{"compound": "amorphous SiO2 with 4.1 OH per nm²", "system": "(1,3-cyclohexadiene)(methylcyclopentadienyl)iridium adsorbed on a full inhibitor layer of (dimethylamino)trimethylsilane (bound by SiMe3(NMe2) + H* → SiC3H9* + C2H7N; 2.8 per nm²), 1.45 nm² cell, gas at 10 Pa", "method": "transition-state theory on r2SCAN+rVV10", "remark": "not checked against measurements; one patch of a glass that a learned potential made; the slab has a lower form; with estimated vibrations", "lg θeq for molecular adsorption at 250 °C, with no reactions considered": -9.2}
{"compound": "clean (110) facet of W", "system": "reaction Mo(NMe2)4 → Mo(NMe2)3* + NMe2* (Mo(NMe2)4 = tetrakis(dimethylamido)molybdenum) at a full inhibitor layer of aniline (bound by aniline → C6H6N* + ½ H2; 2.7 per nm²), at a gas pressure of 10 Pa, in a 1.48 nm² simulation cell", "method": "transition-state theory on r2SCAN+rVV10", "remark": "not checked against measurements; from a constrained structure, not a true saddle; its electronic state is in doubt; the final products' energy is unknown; with estimated vibrations", "base-10 logarithm of the per-site net rate in s⁻¹ at 150 °C, assuming no competing reactions": -45.3, "base-10 logarithm of the per-site net rate in s⁻¹ at 250 °C, assuming no competing reactions": -37.8, "base-10 logarithm of the per-site net rate in s⁻¹ at 350 °C, assuming no competing reactions": -32.7}
{"compound": "clean (111) facet of Pt", "system": "reaction HfCl4 → HfCl3* + Cl* at a full inhibitor layer of pyridine (bound by pyridine → C5H4N* + ½ H2; 4.2 per nm²), less one molecule per cell,, 1.67 nm² periodic slab model", "method": "r2SCAN+rVV10", "remark": "the inhibitors move aside, over an unknown barrier", "qB(reacting Pt, TS) from Bader charge analysis [e]": 0.03, "qB(reacting Hf, TS) from Bader charge analysis [e]": 2.28, "qB(reacting Cl, TS) from Bader charge analysis [e]": -0.46}
{"compound": "a-HfO2 with 6.7 F/nm²", "system": "reaction [C4H9S]* + MoCl5 → Cl* + [C4H9S]MoCl4 at a full inhibitor layer of butanethiol (bound by BuSH + F* → C4H9S* + HF; 4.2 per nm²), 1.19 nm² periodic slab model", "method": "optB88-vdW//r2SCAN+rVV10", "remark": "not checked against measurements; one patch of a glass that a learned potential made; the slab has a lower form", "ΔE, separated reactants → adsorbed products [eV]": -1.38, "ΔE, separated reactants → separated products [eV]": -0.50}
{"compound": "bare Cu(111)", "system": "reaction Ru(PhEt)(Et-chd) → Ru(PhEt)* + Et-chd* (Ru(PhEt)(Et-chd) = (1-ethyl-1,4-cyclohexadiene)(ethylbenzene)ruthenium) at a full inhibitor layer of acetylacetone (enol) (bound by Hacac → C5H7O2* + ½ H2; 2.7 per nm²), 1.48 nm² cell", "method": "optB88-vdW//r2SCAN+rVV10", "remark": "not checked against measurements; a spectator ligand has slipped on or left its metal; an unconfirmed saddle; the inhibitors move aside, over an unknown barrier", "ETS − E(separated reactants) [eV]": 1.61, "transition-state energy relative to the adsorbed state [eV]": 2.57, "ETS(inhibited) − ETS(uninhibited), each at its best site [eV]": 1.79}
{"compound": "amorphous TiO2 with 4.1 OH·nm⁻² following the surface reaction O-H* + Ru(dmpd)2 → O-Ru(dmpd)* + Hdmpd", "system": "H2 adsorbed, 1.46 nm² periodic slab model", "method": "r2SCAN+rVV10", "remark": "one patch of a glass that a learned potential made; the precursor's own reaction is doubtful", "dipole moment change per cell upon adsorption (positive end outward = positive) [e Å]": 0.14, "ZPE correction to E_ads [eV]": 0.16, "ΔS_ads (harmonic, 250 °C, 1 bar) [J/(mol K)]": -121}
{"compound": "TiN(111) surface with a full O monolayer at bulk-continuation N sites, one in three O present as O-H", "system": "reaction C5H13O3Si* + H2O → C5H14O3Si + OH* at a full inhibitor layer of trimethoxy(propyl)silane (bound by Si(nPr)(OMe)3 + H* → SiC5H13O2* + CH4O; 1.8 per nm²), at a gas pressure of 10 Pa, in a 1.62 nm² simulation cell", "method": "transition-state theory on rev-vdW-DF2//r2SCAN+rVV10", "remark": "r2SCAN+rVV10 missed its lab check on layers' densities and losses", "−kB d ln k_des/d(1/T) of the gaseous product at 250 °C [eV]": 1.44, "log10 of the desorption rate constant of the gaseous product in s⁻¹ at 250 °C": 4.7}
{"compound": "Mo(110)-(2×1)-O (0.5 ML, threefold hollow sites)", "system": "tetrakis(dimethylamido)hafnium adsorbed on a full inhibitor layer of aniline (bound by aniline → C6H6N* + ½ H2; 3.9 per nm²), 1.82 nm² periodic slab model", "method": "transition-state theory on optB88-vdW//r2SCAN+rVV10", "remark": "not checked against measurements; with estimated vibrations", "activation energy for molecular desorption from the Arrhenius equation at 250 °C [eV]": 0.87, "decadic logarithm of the molecular desorption rate constant in s⁻¹ at 150 °C": 8.8, "decadic logarithm of the molecular desorption rate constant in s⁻¹ at 250 °C": 10.8, "decadic logarithm of the molecular desorption rate constant in s⁻¹ at 350 °C": 12.1}
{"compound": "bare Ru(10-10)", "system": "tetrakis(dimethylamido)hafnium adsorbed, 0.92 nm² cell, gas at 10 Pa", "method": "transition-state theory on rev-vdW-DF2//r2SCAN+rVV10", "remark": "this method missed its lab check on desorption; crowded by its periodic images; its electronic state is in doubt; r2SCAN+rVV10's magnetism here may be an artefact", "lg θeq for molecular adsorption at 250 °C, with no reactions considered": 0.0}
{"compound": "2×1-reconstructed Ge(100) with both atoms of each dimer terminated by one H apiece", "system": "HfCl4 adsorbed, 1.28 nm² periodic slab model", "method": "transition-state theory on optB88-vdW//r2SCAN+rVV10", "remark": "not checked against measurements", "activation energy for molecular desorption from the Arrhenius equation at 250 °C [eV]": 0.53, "decadic logarithm of the molecular desorption rate constant in s⁻¹ at 150 °C": 10.0, "decadic logarithm of the molecular desorption rate constant in s⁻¹ at 250 °C": 11.2, "decadic logarithm of the molecular desorption rate constant in s⁻¹ at 350 °C": 12.0, "decadic logarithm of the molecular desorption rate constant in s⁻¹ at 450 °C": 12.6}
{"compound": "Cu(100), with half a layer of Cl in fourfold hollows (c(2×2)) versus amorphous SiO2 with 4.1 OH per nm²", "system": "initial uptake of tricarbonyl(trimethylenemethane)ruthenium with no inhibitor, precursor supplied at 10 Pa", "method": "transition-state theory on r2SCAN+rVV10 (no better than guessing on published processes)", "remark": "this method missed its lab check on sticking probabilities; first steps on ideal surfaces, not a film's selectivity; one patch of a glass that a learned potential made; the limits are for a further step that takes 1 s or no time; the reference surface relaxed to a lower form; the slab has a lower form; this approach missed its lab check on selectivity; uptake on Cl-covered Cu may be too high", "lower bound on log10[r(Cl/Cu)/r(SiO2)] at 250 °C": -13.9, "lower bound on log10[r(Cl/Cu)/r(SiO2)] at 350 °C": -11.3, "upper-bound estimate of lg[R(Cl-covered Cu)/R(SiO2)], T = 250 °C": -12.4, "upper-bound estimate of lg[R(Cl-covered Cu)/R(SiO2)], T = 350 °C": -8.1}
{"compound": "OH-covered wurtzite CoO(0001) (5.7 bridging OH/nm²) as a model for the native oxide on Co", "system": "reaction [C6H6N]* + MoO2Cl2 → Cl* + [C6H6N]MoO2Cl at a full inhibitor layer of aniline (bound by aniline + OH* → C6H6N* + H2O; 3.6 per nm²), less one molecule per cell,, at a gas pressure of 10 Pa, in a 1.40 nm² simulation cell", "method": "transition-state theory on rev-vdW-DF2//r2SCAN+rVV10", "remark": "not checked against measurements; an unconfirmed saddle; other bonds change too; this method nearly closes the oxide's gap; with estimated vibrations", "base-10 logarithm of the per-site net rate in s⁻¹ at 250 °C, assuming no competing reactions": 1.6, "base-10 logarithm of the per-site net rate in s⁻¹ at 400 °C, assuming no competing reactions": 4.1, "base-10 logarithm of the per-site net rate in s⁻¹ at 550 °C, assuming no competing reactions": 4.1}
{"compound": "amorphous Ta2O5 surface with an OH density of 4.7 nm⁻²", "system": "dicarbonyl(methylcyclopentadienyl)(nitrosyl)molybdenum adsorbed, at a gas pressure of 10 Pa, in a 1.27 nm² simulation cell", "method": "transition-state theory on ωB97M-V//r2SCAN+rVV10", "remark": "not checked against measurements; one patch of a glass that a learned potential made; the slab has a lower form", "lg θeq for molecular adsorption at 250 °C, with no reactions considered": -1.5}
{"compound": "2×1-reconstructed Si(100) with both atoms of each dimer terminated by one H apiece", "system": "reaction Ru(acac)2(CO)2 → RuC12H14O6* (in which the surface's Si-Si bond parts; Ru(acac)2(CO)2 = bis(acetylacetonato)dicarbonylruthenium), 2.36 nm² periodic slab model", "method": "r2SCAN+rVV10", "remark": "this method missed its lab check on barriers", "transition-state energy relative to the adsorbed state [eV]": 2.30, "ETS − E(separated reactants) [eV]": 1.73}
{"compound": "(0001)-oriented β-Si3N4 surface exposing 6.0 Si-H sites/nm² and 6.0 NH sites/nm²", "system": "reaction N-H* + HfCp(NMe2)3 → N-Hf(C5H5)(NMe2)2* + HNMe2 (HfCp(NMe2)3 = (cyclopentadienyl)tris(dimethylamido)hafnium), 1.50 nm² periodic slab model", "method": "r2SCAN+rVV10", "remark": "this method missed its lab check on barriers", "transition-state energy relative to the adsorbed state [eV]": 1.51, "ETS − E(separated reactants) [eV]": 0.74}
{"compound": "bare cubic TaN(100), distorted", "system": "HfCl4 adsorbed on a full inhibitor layer of pyridine (bound by pyridine → C5H4N* + ½ H2; 5.2 per nm²), less one molecule per cell,, 1.54 nm² cell", "method": "rev-vdW-DF2//r2SCAN+rVV10", "remark": "not checked against measurements; its electronic state is in doubt; the ideal slab's distortion is peculiar to this cell", "molecular ΔE_ads (negative for binding) [eV]": -1.75}